| Compound | Symmetry | System | Theory | Computed E_gap [eV] |
|---|---|---|---|---|
| AuZr2 | I4/mmm | (001)-oriented surface, 5.7 Å film | LDA | 0.00 |